Formula, Space group, System, Theory, Remark, Result
"Pca2₁ HfO2 with 6.25% Sr on cation sites, compensated by vacancies on 3.12% of O sites", -, "(111) film, +2% biaxial strain, Hf30Sr2O62 SQS cell, homogeneous polarization switching with polar and spacer layers interchanged", r²SCAN+rVV10, the polar phase is strongly distorted, volume per cation at the transition state 34.25 Å³; calculated band gap (at the transition state) 4.53 eV
Ni at the (11-23)[1-100] symmetric tilt grain boundary in hcp Ru, -, "substituted for Ru, areal solute concentration 1.21 atoms/nm²", LAK + Landauer transport, the same calculation in r2SCAN missed its lab check on pure metals' clean boundaries; may not be converged, increase in resistance-area product over the clean boundary -0.011 fΩ m²; specific resistance 0.646 fΩ m²; 1 − T̄ (T̄ = mean electron transmission probability) 53.1 %; Landauer conductance per unit cross-sectional area 0.8211 ×10¹⁵ S/m²
amorphous indium-zinc oxide (2:1 In:Zn), -, "In atom (neighbours O at 2.03, 2.10 and 2.14 Å; nearest metal In at 3.08 Å; 2.28 Å from the defect) with the most spin in its sphere at an O vacancy holding one H (charge 0; as H on metal; the missing O was bonded to 3 In; nearest metals In at 1.8 Å, In at 2.3 Å, In at 2.3 Å, Zn at 3.1 Å and In at 3.5 Å)", r2SCAN, not checked against measurements; a learned potential made the glass; it may ionize in a larger cell; this method's Ga and In couplings were 30 to 70% too small in two measured radicals; the isotropic part lacks core polarization; this form is never the stable one in HSE06, isotropic hyperfine parameter a for In-115 2315 MHz; ¹¹⁵In hyperfine coupling tensor principal component (smallest in magnitude) 2247 MHz; principal value of A(¹¹⁵In) with the second-largest magnitude 2250 MHz; largest-magnitude principal value of the ¹¹⁵In hyperfine tensor 2447 MHz
Ta2N, P-3m1, "free-standing 1.24 nm thick (10-10) film, 14 atomic planes, both surfaces truncated at the Ta plane 0.89 Å above the next Ta plane, current in the [1-210] direction at 300 K", PBEsol + non-self-consistent spin-orbit coupling on rescaled r²SCAN geometries, not checked against measurements; functionals differ widely on its moments, ballistic conductance per unit width 9.75 G₀/nm; ballistic electrical conductance divided by cross-section area 0.611 ×10¹⁵ S/m²; ballistic conductance per unit area normalised by its bulk value 0.932; conductivity relative to bulk at the same constant relaxation time 0.446
"Si-Si bond oxidation by H2O2 with F⁻ ions in aqueous solution, SiF3-SiH3 cluster model of silicon", -, "3 more explicit waters, c(etchant) = 1 mol/L, etchant preassembled, oxidation in multiple steps", ωB97M-V/C-PCM//B3LYP-D4, "this method missed its lab check; no saddle was found, so a constrained structure stands in for it", free energy of the Si–F bond-forming transition state TS1 relative to the isolated reactants at 25 °C 34.4 kJ mol⁻¹
polar orthorhombic (Pca21) Hf0.5Zr0.5O2 with Sr on 6.25% of the cation sites and compensating vacancies on 3.12% of the O sites, -, "clamped to the polar phase's (001) plane at 0% biaxial strain, in its own lowest orientation, one quasi-random Hf15Zr15Sr2O62 cell", r²SCAN+rVV10, -, mean Bader net atomic charge on strontium 1.60 e; mean Bader net atomic charge on hafnium 2.72 e; mean Bader net atomic charge on zirconium 2.68 e; mean Bader net atomic charge on oxygen -1.36 e
amorphous gallium-zinc oxide (1:1 Ga:Zn), -, "O atom (bonded to 1 Ga and 2 Zn; 2.72 Å from the defect) at an O vacancy holding one H (charge -1; as H on metal; the missing O was bonded to 2 Ga and 1 Zn; nearest metals Ga at 1.8 Å, Ga at 1.8 Å, Zn at 2.4 Å, Zn at 3.0 Å and Zn at 3.3 Å)", LAK on r²SCAN geometries, such values missed their lab check; a learned potential made the glass; metals trap two of the electrons, ¹⁷O quadrupolar coupling constant C_Q 4.83 MHz
4H-SiC, -, "Mg–Ge complex (Mg_Si–Ge_Si), hk configuration on Si sites, total magnetic moment 1 μ_B for q = -1 and 0 μ_B for q = -2", HSE06, "the pair isn't bound at some charges; from an extrapolated curve; such barriers missed their lab check, and real ones can be far lower", "classical barrier to hole trapping by the defect in charge state -2, from configuration-coordinate curves 0.74 eV"
"rearranged form of bare monoclinic HfO2(001), then modified (added HCl: 11.4 per nm²)", -, "recoil ejection of H2O from the surface, one run with H2O recoiling as a unit at an initial 1.796 eV along the outward normal, bound to the surface by 1 O–Hf bond, its O starting 2.31 Å below the uppermost atom, 1.06 nm² supercell at 0 K", r²SCAN molecular dynamics, "may be off, as the trajectory didn't conserve energy well", increase in potential energy at t = 11.8 fs 0.19 eV; increase in potential energy at t = 25.3 fs 0.56 eV; increase in potential energy at t = 40.3 fs 0.91 eV; increase in potential energy at t = 59.8 fs 1.22 eV; increase in potential energy at t = 85.3 fs 1.42 eV; increase in potential energy at t = 119.8 fs 1.46 eV
reaction Sc(Me-amd)3* + H* → Sc(Me-amd)2* + HMe-amd* on Al/Sc-terminated Al3Sc(111) precovered with 6.9 H per nm², -, "2.03 nm² cell, HMe-amd: N,N'-dimethylacetamidine, Me-amd: N,N'-dimethylacetamidinate", harmonic transition-state theory on r²SCAN+rVV10//rev-vdW-DF2, "the same calculation in rev-vdW-DF2 missed its lab check on clean surfaces' barriers; the search may have missed a lower arrangement of the layer; the barrier may be too low, as DFT didn't follow the whole path; a lower path may have been missed; only an estimate, as no saddle converged; may be too fast, as any rise to the separated fragments isn't counted", "log10 of the forward rate coefficient in s⁻¹ per surface site at 200 °C, for unit coverages of the reactants -0.9; log10 of the forward rate coefficient in s⁻¹ per surface site at 300 °C, for unit coverages of the reactants 1.6; log10 of the forward rate coefficient in s⁻¹ per surface site at 400 °C, for unit coverages of the reactants 3.3"
sinoite (Si2N2O), -, "O–B complex (O_N–B_Si), charge +1, spin 1/2, about C1 symmetry, nucleus: N with 1 B at 1.55 Å and 2 Si at 1.82 to 1.84 Å, with the most spin", r²SCAN on HSE06 geometries, -, CQ(¹⁴N) 2.64 MHz; Voronoi spin population of the atom 0.672 electrons
AlN, -, "Ge–B complex (Ge_Al–B_Al), charge +1, Cs symmetry, local vibrational mode: the highest of 2, mostly of atoms other than the defect's B, in a phonon gap", r2SCAN, -, mode kinetic energy fraction on N at 1.65 Å from the defect B atom (higher value of 2 such neighbors) 0.13; fractional contribution to the kinetic energy of the mode from one nitrogen atom located 1.64 Å from the defect boron 0.12; fraction of the mode's kinetic energy localized on the defect's B atom 0.10; mode kinetic energy fraction on N at 1.65 Å from the defect B atom (lower value of 2 such neighbors) 0.09; fractional contribution to the mode kinetic energy from a N atom in the neighbourhood of the defect 0.09; fractional contribution to the kinetic energy of the mode from one nitrogen atom located 1.79 Å from the defect boron 0.02